Simulation summary

Crystal	Symmetry	System	Method	Rigid separation energy (at a rigid opening of 0.25 Å) [J/m²]	Rigid separation energy (at a rigid opening of 0.45 Å) [J/m²]	Rigid separation energy (at a rigid opening of 0.49 Å) [J/m²]	Rigid separation energy (at a rigid opening of 0.65 Å) [J/m²]	Rigid separation energy (at a rigid opening of 0.9 Å) [J/m²]	Rigid separation energy (at a rigid opening of 1.4 Å) [J/m²]
Al	Fm3̄m	cleavage fracture on a (111) plane decorated with Ca_Al substitutional defects, calcium sheet concentration 3.63/nm², equivalent to 1 in every 4 primitive planar cells, neutral supercell, split at an interlayer distance of 2.30 Å	r²SCAN	0.131	0.345	0.391	0.573	0.827	1.197